At the rev-vdW-DF2//r2SCAN+rVV10 level, the etch step *NiF + *F → NiF2(g) (the Ni is an adatom, and takes F from the terrace) on NiAl(110) with 1.1 F per square nanometre adsorbed on its terrace (0.92 nm² slab cell) (remark: not checked against measurements; its electronic state is in doubt; the saddle may be that of another motion) shows an activation energy of 0.20 eV.

According to optB88-vdW//rev-vdW-DF2, C2H4(ads) → CH2CH(ads) + H(ads) on the Mo(111) surface (remark: not checked against measurements) has a reaction energy for separately adsorbed reactants and products of -0.08 eV.

According to r2SCAN+rVV10, a shorted capacitor of polar (Pca21) Hf0.5Zr0.5O2 (111) between N-ended WN(0001) electrodes (6 cation planes thick, ordered alloy, NiAs-type WN strained to fit the film, abrupt single-domain model, polarization counted from cubic fluorite, at the interface that the polarization points toward) (remark: not checked against measurements; an electrode reconstructed) has an area-normalised count of contacts from film zirconium to electrode nitrogen of 8.8 per nm², a d_min(Zr_film–N_electrode) of 2.30 Å, an average Zr(film)–N(electrode) contact distance of 2.51 Å, an area-normalised count of contacts from film zirconium to electrode tungsten of 8.8 per nm², a d_min(Zr_film–W_electrode) of 3.35 Å and an average Zr(film)–W(electrode) contact distance of 3.71 Å.

According to rev-vdW-DF2, CCCC on the Ru/Si-terminated CsCl-type RuSi(110) surface (remark: this method missed its lab check; the surface itself rearranges) has a formation energy referenced to gas-phase CH4 and H2 of 8.32 eV.

According to HSE06 on r2SCAN geometries, an O atom (bonded to 1 Ga and 3 Zn; 2.94 Å from the defect) at interstitial H (charge -1; as H on metal; nearest metals Zn at 1.8 Å, Zn at 2.0 Å, Ga at 2.0 Å, Ga at 2.8 Å and Zn at 3.1 Å) in amorphous InGaZnO4 quenched at 3 K/ps (remark: such values missed their lab check; a learned potential made the glass; usually not the lowest form at this charge) has an oxygen-17 quadrupolar coupling C_Q of -3.20 MHz.

At the DD-RSH-CAM level, Ta(Ga) in CuAu-ordered GaAlAs2 (ordered alloy) shows a maximum stable charge state, q_max of 2 e and a lowest stable defect charge state of 0.00 e.

At the r2SCAN level, an O atom (bonded to 1 In, 2 Ga and 1 Zn at 1.93 to 2.35 Å) in In-Ga-Zn oxide (amorphous, 2:2:1 metal atomic ratio) (quenched structure 1, no defects) (remark: such values missed their lab check; a learned potential made the glass) shows an oxygen-17 quadrupolar coupling C_Q of 4.58 MHz and an electric field gradient asymmetry parameter of 0.57.

At the r2SCAN + Landauer transport level, Mn at the Σ17 (410)[001] symmetric tilt grain boundary in fcc Cu (solute in place of Cu, solute density per area 1.26 nm⁻²) (remark: this method missed its lab check on pure metals' clean boundaries; the functionals differ widely on the added resistance; what a magnetic solute adds depends strongly on the functional; may not be converged) shows an AR_↑ of 0.257 fΩ m² and a specific resistance, ↓ spin channel only of 0.325 fΩ m².

According to ωB97M-V/SMD//B3LYP-D4 with no outer waters, [MnCl3(H2O)2]⁻(aq) (trigonal bipyramidal, sextet) has an intrinsic atomic orbital (IAO) charge of the Mn atom of 1.31 e, a mean q_IAO per Cl ligand of -0.81 e, a mean IAO partial charge on the H₂O ligands of 0.05 e, an intrinsic atomic orbital (IAO) charge of the most positive hydrogen of 0.421 e and an integrated spin density on Mn of 4.76.

According to RPBE//rev-vdW-DF2, PdAl(210) surface (space group P2_13, No. 198) (outer planes as cut: Al/Pd/AlPd/AlPd at depths of 0.0/0.1/0.3/1.8 Å) (remark: not checked against measurements) has a surface energy γ of 1.93 J m-2.

According to BEEF-vdW on rev-vdW-DF2 geometries, an ordered monolayer of the phosphonic acid C11H25O3P (R-PO(OH)2 → RPO3H* + H*, R = undecyl, H* on a surface anion) on bare Cu2O(111) surface (coverage 4.84 molecules nm⁻², 3 per surface cell) (remark: this kind of calculation missed its lab check; such changes were mostly too negative; a non-stoichiometric surface may be more stable; not every molecule is bonded to the surface; protons moved, so the layer isn't quite the equation's product; includes a rearrangement of the surface) has a change in work function after coating, taken as the vacuum-level step with band bending neglected of -0.90 eV.

According to r2SCAN+rVV10, an N atom (in a molecule with no bond to the surface; bonded to 2 H and C; accepting an H bond from O, donating an H bond to O) of intact adsorbed BuNH2 on OH-terminated amorphous SiO2 (4.1 OH nm⁻²) (coverage 0.69 × 10¹⁴ cm⁻²) (remark: one small patch, and a learned potential made the glass; the surface is metastable, as it has a lower form) has a N–H bond length of 1.02 Å, a N–C bond length of 1.48 Å, a H-bond distance as acceptor, measured to the H on the donor O of 1.42 Å, a donated H-bond length (H···O) of 2.00 Å and a height above the topmost non-hydrogen atom of the adsorbate-free surface of -0.5 Å.

At the r2SCAN level, Ir(In) in bixbyite indium(III) oxide (lowest formation energy configuration for each q) (remark: the supercell may bias an open shell's anisotropy; not checked against measurements) shows a min. slope of formation energy vs. (001) biaxial tensile strain across orientational variants of the defect, q = +2, E_F = VBM of 6 meV/%, an upper bound over defect orientations of the formation energy change per unit tensile biaxial strain in the (001) plane, charge +2, Fermi level at VBM of 44 meV/%, a dE_f/dε for uniaxial stress ∥ [110] (ε > 0 in tension, q = +2, E_F = E_VBM, min. over orientations) of -4 meV/% and an upper limit over orientations of the formation energy vs. tensile strain slope, uniaxial stress along [110], charge +2, Fermi energy at the valence band edge of 28 meV/%.

According to r2SCAN+rVV10, erbium-doped HfO2, monoclinic P21/c polymorph, 18.8% cation-site substitution, 4.69% of O sites vacant as compensation (stress-free, Hf26Er6O61 SQS supercell, one configuration) (remark: not checked against measurements; the polar phase is strongly distorted) has a relative energy (polar Pca2_1 phase = 0) of -3.1 meV per formula unit.

At the r2SCAN-D4//ωB97X-D3(BJ) level, the product complex of the gas-phase reaction HfCpCl3 + SiH(OSiH3)3 → HfHCl3 + Si(OSiH3)3(cyclo[CHCHCHCHCH]) (singlet; second reactant: a molecular model of a hydride; surface modeled: silica) (remark: not checked against measurements) shows an enthalpy change from the free reactants at 298 K of 100.4 kJ/mol.

At the r2SCAN level, the C(S)-V(W) complex in 2H-tungsten disulphide (space group P6_3/mmc, No. 194) (2H polytype, experimental lattice constants, charge state -2) shows a net Bader charge of one tungsten atom located 3.1 Å from the centre of the defect of 1.38 e, a net Bader charge of one sulfur atom located 3.1 Å from the centre of the defect of -0.73 e, a net Bader charge of one sulfur atom located 3.4 Å from the centre of the defect of -0.68 e, a mean QTAIM charge q(S) of 2 atoms 3.6 Å from the centre of the defect of -0.73 e, a q_Bader(W) for one atom 3.7 Å from the defect center (lower of 2 distinct values at this distance) of 1.37 e and a net Bader charge of one tungsten atom located 3.7 Å from the center of the defect, for the higher-valued of 2 kinds of site there of 1.47 e.

At the rev-vdW-DF2 level, cyclo[C(CH3)CH2CH2CH2CH2] adsorbed on Al/Sc-terminated Al3Sc(111) (remark: this method missed its lab check) shows a formation energy referenced to gas-phase CH4 and H2 of 4.27 eV.

At the r2SCAN on r2SCAN+rVV10 geometries level, one Ne atom in vitreous AlN (most stable site in a single supercell, center 2.47 Å from the nearest unperturbed host atom, shortest guest–host distance d(Ne–Al) = 2.52 Å) (remark: not checked against measurements; a learned potential made the glass) shows an E_sol (vs. free gas, < 0 if bound) of 0.53 eV.

At the rev-vdW-DF2 level, solid Ga(thf)Cl3 (molecular crystal, space group P21/m, 2 formula units per primitive cell) (remark: this method missed its lab check on differences between like compounds; probably too high, as the crystal has no thermal expansion or disorder) shows a ΔS_subl (T = 298 K, P = 1 bar) of 192 J/(mol K).

According to PBE0-D3(BJ), gaseous CrO2Et2 has a Cr-O internuclear separation (center-ligand) of 1.551 Å, a Cr-C internuclear separation (center-ligand) of 1.961 Å, an IAO atomic charge at the Cr center of 1.36 e and a q_Bader(Cr), central atom of 1.87 e.

According to PBEsol, Re(i) in Re2Al (space group I4/mmm, No. 139) (remark: not checked against measurements) has a defect formation energy (effective), E_f^eff, for the on-stoichiometry crystal at 300 °C of 8.19 eV.

At the r2SCAN level, Ta(i) in 4H-silicon carbide shows a Bader charge of the Ta atom in charge state +5 of 1.90 e, a Bader charge of the Ta atom in charge state +4 of 1.65 e, a Bader charge of the Ta atom in charge state +2 of 1.07 e, a Bader charge of the Ta atom in charge state 0 of 0.50 e and a Bader charge of the Ta atom in charge state -1 of 0.36 e.

According to HSE06 on r2SCAN geometries, an O atom (bonded to 3 In; 3.19 Å from the defect) at an O vacancy (charge 0; the missing O was bonded to 2 In, 1 Ga and 1 Zn; nearest metals Zn at 1.7 Å, Ga at 1.7 Å, In at 2.6 Å, In at 3.0 Å and In at 3.7 Å) in In-Ga-Zn oxide (amorphous, 3:2:1 metal atomic ratio) (remark: such values missed their lab check; a learned potential made the glass) has an oxygen-17 quadrupolar coupling C_Q of 5.58 MHz.

According to r2SCAN (VASP), interstitial K atom at a coherent twin interface on the (111) plane of silicon (space group Fd-3m, No. 227) (net charge +1, measured from its minimum-energy position in the bulk) (remark: not checked against measurements) has a site energy at 0.0 Å from the fault center with 6 Si neighbors of -1.605 eV, a site energy at 2.8 Å from the fault center with 10 Si neighbors of -0.002 eV, a site energy at 3.5 Å from the fault center with 10 Si neighbors of -0.001 eV and a site energy at 5.9 Å from the fault center with 10 Si neighbors of 0.001 eV.